First-principles data

Calculations on the gas-phase dissociation Al(vinyl)3 → Al(vinyl)2 + C2H3 with CCSD(T)//ωB97X-D3(BJ) (remark: not checked against measurements) yield a BDE at 0 K of 3.97 eV.
With PBE0-D3(BJ)//ωB97X-D3(BJ), we obtain for the gas-phase dissociation Ru(CO)3(PMe3) → Ru(CO)3 + PMe3 (remark: not checked against measurements) a BDE at 0 K of 2.23 eV.
Calculations on the gas-phase dissociation InMe2(Me-amd) → InMe2 + Me-amd (Me-amd: N,N'-dimethylacetamidinato) with r²SCAN-D4//ωB97X-D3(BJ) (remark: not checked against measurements) yield a BDE at 0 K of 3.39 eV.
Calculations on the gas-phase dissociation Mn(MeCp) → Mn + MeCp with B2GP-PLYP-D3(BJ)//ωB97X-D3(BJ) (remark: not checked against measurements) yield a BDE at 0 K of 2.25 eV.
With CCSD(T)//ωB97X-D3(BJ), we obtain for the gas-phase dissociation SiCl3(NSi2H6) → SiCl2(NSi2H6) + Cl (remark: not checked against measurements) a BDE at 0 K of 4.78 eV.
With B2GP-PLYP-D3(BJ)//ωB97X-D3(BJ), we obtain for the gas-phase dissociation Ta(NEt)I3 → TaI3 + NEt (remark: not checked against measurements; a ground state's spin is unsure) a BDE at 0 K of 6.76 eV.
Calculations on the gas-phase dissociation IrH2Cl → IrH2 + Cl with B2GP-PLYP-D3(BJ)//ωB97X-D3(BJ) (remark: not checked against measurements) yield a BDE at 0 K of 3.41 eV.
Calculations on the gas-phase dissociation SiMe3(nPr) → SiMe2(nPr) + CH3 with CCSD(T)//ωB97X-D3(BJ) (remark: not checked against measurements) yield a BDE at 0 K of 3.96 eV.
Calculations on the gas-phase dissociation WCl4(OH) → WCl4 + OH with PBE0-D3(BJ)//ωB97X-D3(BJ) (remark: not checked against measurements) yield a BDE at 0 K of 3.46 eV.
Calculations on the reaction BO(OH)(g) → B(OH)(g) + O(g) with r²SCAN-D4//ωB97X-D3(BJ) (remark: not checked against measurements) yield a BDE at 0 K of 7.86 eV.
With ωB97M-V//ωB97X-D3(BJ), we obtain for the gas-phase dissociation PBr3 → PBr2 + Br (remark: not checked against measurements) a BDE at 0 K of 2.53 eV.
With PBE0-D3(BJ)//ωB97X-D3(BJ), we obtain for the gas-phase dissociation AcOEt → CH3CH2OCO + CH3 (parent molecule: ethyl acetate) (remark: not checked against measurements) a BDE at 0 K of 3.92 eV.